Calculated properties

1. Zn4S3Te [Pmm2, orthorhombic]: rVV10 volume 22 Å³/atom
2. anti-CdI2-type Ta2C, shear strain of +1.2% between the [11-20] and [1-100] directions: HSE06 hybrid DFT density of states within about 0.2 eV of the Fermi level 0.207 states/eV per atom, energy relative to the unstrained cell 0.797 meV/atom, shear stress 1.741 GPa
3. Ti2N2O [Cmc21, orthorhombic]: MACE-MPA-0 (machine-learned potential) bulk modulus 70 GPa
4. Ca2ZnO3 [Pnma, orthorhombic]: DFT (PBEsol) mean electron effective mass 0.37 m_e
5. Sc2S3 [C2/c, monoclinic]: r2SCAN meta-GGA lattice constant a 6.485 Å, lattice constant b 10.96 Å, lattice constant c 6.361 Å, density 2.907 g/cm³, mean distance to the nearest neighbour 2.541 Å, β of the conventional cell 109.9 °; vs observed: Sc2S3 (orthorhombic, Fddd): density 2.91 g/cm³ (298 K)
6. CsNa2Bi [Fm-3m]: PET-OMat-S (machine-learned potential) (remark: without LO-TO splitting) highest zone-center phonon frequency 117 cm-1
7. LaAuGa2Al4 [P4/mmm, tetragonal]: PET-MAD-S 1.6 (machine-learned potential) elastic constant C44 52.88 GPa, Poisson's ratio (Hill average) 0.284, longitudinal speed of sound in a polycrystal 4.976 km/s, transverse speed of sound in a polycrystal 2.732 km/s, elastic Debye temperature 337.9 K
8. ScPdP [P-62m]: optB86b-vdW density of states within about 0.2 eV of the Fermi level 0.179 states/eV per atom
9. TiCuAl4 [Cmmm, orthorhombic]: PBEsol+DMFT largest lasting moment of a d shell in the paramagnet 0.230 μB, largest instantaneous moment of a d shell 1.675 μB, mass enhancement of the quasiparticles 1.114
10. PdBaAs [P-6m2, hexagonal]: PET-OMAD-S (machine-learned potential) (remark: without LO-TO splitting) highest zone-center phonon frequency 207 cm-1
11. ScGaCO [P63mc, hexagonal]: MS0 mean electron effective mass 0.81 m_e
12. ScInW2O8 [P-3m1, trigonal]: DFT-LDA (remark: doubtful: it includes the strain energy of another functional's geometry) formation energy -2.5 eV/atom
13. Cs4H4SeS3 [Cm, monoclinic]: r2SCAN meta-GGA highest zone-centre vibration of the computed cell 2660 cm⁻¹
14. Ta2GaC [R3m]: PET-MAD-S 1.6 (machine-learned potential) lowest optical phonon at the zone centre (negative if imaginary) 90.54 cm⁻¹
15. CuZnGaSe3 [Cm, monoclinic]: r2SCAN meta-GGA lowest optical phonon at the zone centre (negative if imaginary) 59.17 cm⁻¹
16. Rb4HCl3 [Pm-3m, cubic]: r2SCAN meta-GGA bulk modulus 16 GPa
17. AgLaCu [P4/nmm, tetragonal]: DFT (PBEsol) resistivity times mean free path, ρλ (in the basal plane) 9.385 10⁻¹⁶ Ω m², Poisson's ratio (Hill average) 0.357, longitudinal speed of sound in a polycrystal 3.207 km/s, transverse speed of sound in a polycrystal 1.510 km/s, elastic Debye temperature 181.8 K
18. Ba3HfZrSnO9 [P3m1]: MACE-MPA-0+D3(BJ) (machine-learned potential) volume 15 Å³/atom
19. SnGeO4 [I-4m2, tetragonal], (001) in-plane biaxial strain of +1%: DFT (PBEsol) calculated smallest direct gap 1.810 eV
20. Y2NiZn [P4/mmm, tetragonal], lattice fixed to that of Y2AuZn: HSE06 hybrid DFT density of states within about 0.2 eV of the Fermi level 0.544 states/eV per atom, mean Fermi velocity 5.299 10⁵ m/s
21. Sc2NbVO7 [Cm]: DFT (PBEsol) formation energy -3.0 eV/atom
22. La3CuN [P4/mmm, tetragonal]: DFT (PBEsol) lowest optical phonon at the zone centre (negative if imaginary) 71.03 cm⁻¹, resistivity from phonons at 300 K (in the basal plane) 35.60 μΩ cm, resistivity from phonons at 300 K (along c) 71.16 μΩ cm, electron-phonon coupling constant λ 0.808, electrons' mean free path at 300 K 2.970 nm
23. ZnY4Se7 [Cm, monoclinic]: PET-OMat-S (machine-learned potential) volume 25 Å³/atom
24. Ag2AsOF5 [Imm2]: DFT (PBEsol) (remark: doubtful) hole mass (harmonic mean over directions) 8.689 m_e